Calculated properties

the reaction RuO4(g) + 8 N2H4(g) → Ru(s) + 8 NHNH(g) + 4 H2(g) + 4 H2O(g)
functional: r²SCAN+rVV10//rev-vdW-DF2
remark: this method missed its lab check, putting depositions too far uphill
ΔE_elec of reaction: 5.05 eV
ΔG_rxn (200 °C, each gas at 1 bar): -1.17 eV
ΔG_rxn (300 °C, each gas at 1 bar): -2.15 eV
ΔG_rxn (400 °C, each gas at 1 bar): -3.14 eV

the reaction 1/2 [RhCl(PF3)2]2(g) + 3/2 Al(C2H5)3(g) → RhAl(s) + 1/2 Al(C2H5)Cl2(g) + 2 PF3(g) + 2 C2H4(g) + 2 C2H6(g)
functional: RPBE//rev-vdW-DF2
remark: this method missed its lab check, putting depositions too far uphill
ΔE_elec of reaction: -2.41 eV
ΔG_rxn (200 °C, each gas at 1 bar): -5.59 eV
ΔG_rxn (300 °C, each gas at 1 bar): -6.20 eV
ΔG_rxn (400 °C, each gas at 1 bar): -6.80 eV

the reaction Ir(C2H4)2Cp(g) + AlCl3(g) + 2 H2(g) → IrAl(s) + CpH(g) + 2 C2H4(g) + 3 HCl(g)
functional: r²SCAN+rVV10//rev-vdW-DF2
remark: this method missed its lab check, putting depositions too far uphill
ΔE_elec of reaction: 1.14 eV
ΔG_rxn (200 °C, each gas at 1 bar): -0.40 eV
ΔG_rxn (300 °C, each gas at 1 bar): -0.72 eV
ΔG_rxn (400 °C, each gas at 1 bar): -1.03 eV

reaction MoCp(CO)2(NO)(g) → Mo(s) + 1/2 C2H4(g) + C2H2(g) + HCN(g) + 3 CO(g)
functional: RPBE//rev-vdW-DF2
remark: this method missed its lab check, putting depositions too far uphill
ΔE_elec of reaction: 4.61 eV
ΔG_rxn (200 °C, each gas at 1 bar): 0.90 eV
ΔG_rxn (300 °C, each gas at 1 bar): 0.20 eV
ΔG_rxn (400 °C, each gas at 1 bar): -0.49 eV

reaction 2 TaCl5(g) + 11 Al(CH3)3(g) → Ta2Al(s) + 10 Al(CH3)2Cl(g) + 13 CH3(g)
functional: optB88-vdW//rev-vdW-DF2
remark: this method missed its lab check, putting depositions too far uphill
ΔE_elec of reaction: 18.50 eV
ΔG_rxn (200 °C, each gas at 1 bar): 10.65 eV
ΔG_rxn (300 °C, each gas at 1 bar): 9.24 eV
ΔG_rxn (400 °C, each gas at 1 bar): 7.85 eV

the reaction WCl5(g) + 2 SiCl4(g) + 13/2 H2(g) → WSi2(s) + 13 HCl(g)
functional: optB88-vdW//rev-vdW-DF2
remark: this method missed its lab check, putting depositions too far uphill
ΔE_elec of reaction: 6.66 eV
ΔG_rxn (200 °C, each gas at 1 bar): 4.11 eV
ΔG_rxn (300 °C, each gas at 1 bar): 3.58 eV
ΔG_rxn (400 °C, each gas at 1 bar): 3.05 eV

the reaction Ni(CH2CHCH2)2(g) → Ni(s) + 3 C2H2(g) + 2 H2(g)
functional: optB88-vdW//rev-vdW-DF2
remark: this method missed its lab check, putting depositions too far uphill
ΔE_elec of reaction: 6.02 eV
ΔG_rxn (200 °C, each gas at 1 bar): 2.68 eV
ΔG_rxn (300 °C, each gas at 1 bar): 2.11 eV
ΔG_rxn (400 °C, each gas at 1 bar): 1.53 eV

reaction Co(acac)2(g) + SiCl4(g) + 3 H2(g) → CoSi(s) + 2 CH2CCHCCH(g) + 4 HCl(g) + 4 H2O(g), acac: acetylacetonate
functional: rev-vdW-DF2
remark: this method missed its lab check, putting depositions too far uphill
ΔE_elec of reaction: 9.11 eV
ΔG_rxn (200 °C, each gas at 1 bar): 4.57 eV
ΔG_rxn (300 °C, each gas at 1 bar): 3.68 eV
ΔG_rxn (400 °C, each gas at 1 bar): 2.79 eV

the reaction 2 Ru(s) + Si2H6(g) → 2 RuSi(s) + 3 H2(g)
functional: RPBE//rev-vdW-DF2
remark: not checked against measurements
ΔE_elec of reaction: -2.54 eV
ΔG_rxn (200 °C, each gas at 1 bar): -3.54 eV
ΔG_rxn (300 °C, each gas at 1 bar): -3.72 eV
ΔG_rxn (400 °C, each gas at 1 bar): -3.91 eV

the reaction 3 Rh(C2H4)2Cp(g) + 4 SiH4(g) → Rh3Si4(s) + 3 CpH(g) + 6 C2H4(g) + 13/2 H2(g)
functional: r²SCAN+rVV10//rev-vdW-DF2
remark: this method missed its lab check, putting depositions too far uphill
ΔE_elec of reaction: -4.45 eV
ΔG_rxn (200 °C, each gas at 1 bar): -10.17 eV
ΔG_rxn (300 °C, each gas at 1 bar): -11.30 eV
ΔG_rxn (400 °C, each gas at 1 bar): -12.41 eV

reaction IrCl(CO)3(g) + 1/2 [AlI3]2(g) → Ir(s) + AlClI2(g) + 3 CO(g) + 1/2 I2(g)
functional: rev-vdW-DF2
remark: this method missed its lab check, putting depositions too far uphill
ΔE_elec of reaction: 2.36 eV
ΔG_rxn (200 °C, each gas at 1 bar): 0.14 eV
ΔG_rxn (300 °C, each gas at 1 bar): -0.28 eV
ΔG_rxn (400 °C, each gas at 1 bar): -0.69 eV

the reaction Rh(EtCp)(chd)(g) + 13 (CH3)2NNH2(g) → Rh(s) + 13 CH3NCH2(g) + 13 HCN(g) + 43/2 H2(g), chd: 1,3-cyclohexadiene
functional: RPBE//rev-vdW-DF2
remark: this method missed its lab check, putting depositions too far uphill
ΔE_elec of reaction: 18.44 eV
ΔG_rxn (200 °C, each gas at 1 bar): -11.26 eV
ΔG_rxn (300 °C, each gas at 1 bar): -16.14 eV
ΔG_rxn (400 °C, each gas at 1 bar): -21.09 eV

reaction 5/2 TiAl(s) + TiF4(g) → 7/6 Ti3Al(s) + 4/3 AlF3(s)
functional: r²SCAN+rVV10//rev-vdW-DF2
remark: this method missed its lab check, putting depositions too far uphill
ΔE_elec of reaction: -2.84 eV
ΔG_rxn (200 °C, each gas at 1 bar): -1.70 eV
ΔG_rxn (300 °C, each gas at 1 bar): -1.48 eV
ΔG_rxn (400 °C, each gas at 1 bar): -1.27 eV

reaction CoCp(CO)2(g) + 5/2 H2(g) → Co(s) + CH3CHCH2(g) + C2H4(g) + 2 CO(g)
functional: optB88-vdW//rev-vdW-DF2
remark: this method missed its lab check, putting depositions too far uphill
ΔE_elec of reaction: 0.81 eV
ΔG_rxn (200 °C, each gas at 1 bar): 0.32 eV
ΔG_rxn (300 °C, each gas at 1 bar): 0.16 eV
ΔG_rxn (400 °C, each gas at 1 bar): 0.01 eV

the reaction CoH(PF3)4(g) + 2 Al(CH3)2Cl(g) → CoAl(s) + Al(CH3)Cl2(g) + 4 PF3(g) + 2 CH3(g) + CH4(g)
functional: RPBE//rev-vdW-DF2
remark: this method missed its lab check, putting depositions too far uphill
ΔE_elec of reaction: 3.14 eV
ΔG_rxn (200 °C, each gas at 1 bar): -0.60 eV
ΔG_rxn (300 °C, each gas at 1 bar): -1.30 eV
ΔG_rxn (400 °C, each gas at 1 bar): -1.99 eV

reaction Ta(CH3)3Cl2(g) + 2 SiH3N(CH3)2(g) → TaSi2(s) + 2 CH3NCH2(g) + 3/2 H2(g) + 3 CH4(g) + 2 HCl(g)
functional: r²SCAN+rVV10//rev-vdW-DF2
remark: this method missed its lab check, putting depositions too far uphill
ΔE_elec of reaction: 0.68 eV
ΔG_rxn (200 °C, each gas at 1 bar): -2.54 eV
ΔG_rxn (300 °C, each gas at 1 bar): -3.17 eV
ΔG_rxn (400 °C, each gas at 1 bar): -3.79 eV

overall reaction MoCl5(g) + (13/4) SiH4(g) = MoSi2(s) + (5/4) SiCl4(g) + (13/2) H2(g)
functional: optB88-vdW//rev-vdW-DF2
remark: this method missed its lab check, putting depositions too far uphill
ΔE_elec of reaction: -4.42 eV
ΔG_rxn (200 °C, each gas at 1 bar): -6.08 eV
ΔG_rxn (300 °C, each gas at 1 bar): -6.38 eV
ΔG_rxn (400 °C, each gas at 1 bar): -6.70 eV

overall reaction TiBr4(g) + (4/3) Si3H8(g) = TiSi2(s) + 2 SiBr2(g) + (16/3) H2(g)
functional: rev-vdW-DF2
remark: this method missed its lab check, putting depositions too far uphill
ΔE_elec of reaction: 2.15 eV
ΔG_rxn (200 °C, each gas at 1 bar): -0.79 eV
ΔG_rxn (300 °C, each gas at 1 bar): -1.34 eV
ΔG_rxn (400 °C, each gas at 1 bar): -1.89 eV

the reaction 3 MoCl4(g) + 7/2 SiH2I2(g) → Mo3Si(s) + 5/2 SiCl2(g) + 7 HCl(g) + 7 I(g)
functional: r²SCAN+rVV10//rev-vdW-DF2
remark: this method missed its lab check, putting depositions too far uphill
ΔE_elec of reaction: 13.73 eV
ΔG_rxn (200 °C, each gas at 1 bar): 8.40 eV
ΔG_rxn (300 °C, each gas at 1 bar): 7.32 eV
ΔG_rxn (400 °C, each gas at 1 bar): 6.24 eV

reaction Ru(Me-amd)2(CO)2(g) + 2 SiH3Cl(g) → RuSi(s) + 2 CH3NCCH2(g) + SiCl2(g) + 2 HCN(g) + 2 CO(g) + 6 H2(g), Me-amd: N,N'-dimethylacetamidinate
functional: r²SCAN+rVV10//rev-vdW-DF2
remark: this method missed its lab check, putting depositions too far uphill
ΔE_elec of reaction: 9.94 eV
ΔG_rxn (200 °C, each gas at 1 bar): 2.07 eV
ΔG_rxn (300 °C, each gas at 1 bar): 0.69 eV
ΔG_rxn (400 °C, each gas at 1 bar): -0.69 eV

the reaction Co(acac)2(g) + Si2H6(g) → CoSi2(s) + CH3CHCHC(CH3)O(g) + CH3CCH(g) + HCHO(g) + CO(g) + 2 H2(g) + H2O(g), acac: acetylacetonate
functional: rev-vdW-DF2
remark: this method missed its lab check, putting depositions too far uphill
ΔE_elec of reaction: 2.04 eV
ΔG_rxn (200 °C, each gas at 1 bar): -1.72 eV
ΔG_rxn (300 °C, each gas at 1 bar): -2.45 eV
ΔG_rxn (400 °C, each gas at 1 bar): -3.17 eV

the reaction 2 Ru(EtCp)2(g) + 3 SiH2Cl2(g) → Ru2Si3(s) + 4 cyclo[C(CHCH3)CHCHCHCH](g) + 2 H2(g) + 6 HCl(g)
functional: r²SCAN+rVV10//rev-vdW-DF2
remark: this method missed its lab check, putting depositions too far uphill
ΔE_elec of reaction: 6.98 eV
ΔG_rxn (200 °C, each gas at 1 bar): 1.39 eV
ΔG_rxn (300 °C, each gas at 1 bar): 0.38 eV
ΔG_rxn (400 °C, each gas at 1 bar): -0.64 eV

reaction 3 Al(CH3CH(CH2)CH3)3(g) + 1/3 [CuCl]3(g) → CuAl2(s) + Al(CH3CH(CH2)CH3)2Cl(g) + 7 CH3C(CH2)CH3(g) + 7/2 H2(g)
functional: rev-vdW-DF2
remark: this method missed its lab check, putting depositions too far uphill
ΔE_elec of reaction: 2.92 eV
ΔG_rxn (200 °C, each gas at 1 bar): -3.82 eV
ΔG_rxn (300 °C, each gas at 1 bar): -5.01 eV
ΔG_rxn (400 °C, each gas at 1 bar): -6.21 eV

reaction 3 Ir(acac)3(g) + 1/2 Si2Cl6(g) + 15 H2(g) → Ir3Si(s) + 9 CH3CHCH2(g) + 9 CH2CO(g) + 3 HCl(g) + 9 H2O(g), acac: acetylacetonate
functional: optB88-vdW//rev-vdW-DF2
remark: this method missed its lab check, putting depositions too far uphill
ΔE_elec of reaction: 10.20 eV
ΔG_rxn (200 °C, each gas at 1 bar): -1.28 eV
ΔG_rxn (300 °C, each gas at 1 bar): -3.80 eV
ΔG_rxn (400 °C, each gas at 1 bar): -6.24 eV

reaction 6 Al(CH3)3(g) + 1/2 [ScI3]2(g) → Al3Sc(s) + 3 AlI(g) + 18 CH3(g)
functional: rev-vdW-DF2
remark: this method missed its lab check, putting depositions too far uphill
ΔE_elec of reaction: 36.74 eV
ΔG_rxn (200 °C, each gas at 1 bar): 25.87 eV
ΔG_rxn (300 °C, each gas at 1 bar): 23.95 eV
ΔG_rxn (400 °C, each gas at 1 bar): 22.04 eV

reaction 2 Co(EtCp)2(g) + 1/2 Si2Cl6(g) → Co2Si(s) + 23/6 cyclo[C(CHCH3)CHCHCHCH](g) + 7/12 C2H4(g) + 3 HCl(g)
functional: rev-vdW-DF2
remark: this method missed its lab check, putting depositions too far uphill
ΔE_elec of reaction: 4.87 eV
ΔG_rxn (200 °C, each gas at 1 bar): 0.67 eV
ΔG_rxn (300 °C, each gas at 1 bar): -0.10 eV
ΔG_rxn (400 °C, each gas at 1 bar): -0.86 eV

reaction 2 TiSi(s) + Si2H6(g) → 2 TiSi2(s) + 3 H2(g)
functional: optB88-vdW//rev-vdW-DF2
remark: not checked against measurements
ΔE_elec of reaction: -0.34 eV
ΔG_rxn (200 °C, each gas at 1 bar): -1.36 eV
ΔG_rxn (300 °C, each gas at 1 bar): -1.55 eV
ΔG_rxn (400 °C, each gas at 1 bar): -1.75 eV

reaction 25/8 IrSi(s) + IrCl(CO)3(g) → 11/8 Ir3Si(s) + 3/2 SiO2(s) + 3 C(s) + 1/4 SiCl4(g)
functional: rev-vdW-DF2
remark: this method missed its lab check, putting depositions too far uphill
ΔE_elec of reaction: -7.73 eV
ΔG_rxn (200 °C, each gas at 1 bar): -6.29 eV
ΔG_rxn (300 °C, each gas at 1 bar): -6.01 eV
ΔG_rxn (400 °C, each gas at 1 bar): -5.73 eV

reaction 1/2 RuSi(s) + SiHCl3(g) → 1/4 Ru2Si3(s) + 3/4 SiCl4(g) + 1/2 H2(g)
functional: optB88-vdW//rev-vdW-DF2
remark: not checked against measurements
ΔE_elec of reaction: -0.15 eV
ΔG_rxn (200 °C, each gas at 1 bar): -0.21 eV
ΔG_rxn (300 °C, each gas at 1 bar): -0.22 eV
ΔG_rxn (400 °C, each gas at 1 bar): -0.23 eV

reaction 3 Ir(CH2CHCH2)(CO)3(g) + 5 SiH4(g) → Ir3Si5(s) + 3 CH3CHCH2(g) + 9 CO(g) + 17/2 H2(g)
functional: rev-vdW-DF2
remark: this method missed its lab check, putting depositions too far uphill
ΔE_elec of reaction: -1.66 eV
ΔG_rxn (200 °C, each gas at 1 bar): -9.71 eV
ΔG_rxn (300 °C, each gas at 1 bar): -11.28 eV
ΔG_rxn (400 °C, each gas at 1 bar): -12.84 eV

the reaction 3 CoSi(s) + Si3H8(g) → 3 CoSi2(s) + 4 H2(g)
functional: rev-vdW-DF2
remark: not checked against measurements
ΔE_elec of reaction: -1.36 eV
ΔG_rxn (200 °C, each gas at 1 bar): -2.82 eV
ΔG_rxn (300 °C, each gas at 1 bar): -3.09 eV
ΔG_rxn (400 °C, each gas at 1 bar): -3.36 eV

the reaction WBr5(g) → W(s) + 5/2 Br2(g)
functional: RPBE//rev-vdW-DF2
remark: this method missed its lab check, putting depositions too far uphill
ΔE_elec of reaction: 3.13 eV
ΔG_rxn (200 °C, each gas at 1 bar): 2.23 eV
ΔG_rxn (300 °C, each gas at 1 bar): 2.05 eV
ΔG_rxn (400 °C, each gas at 1 bar): 1.88 eV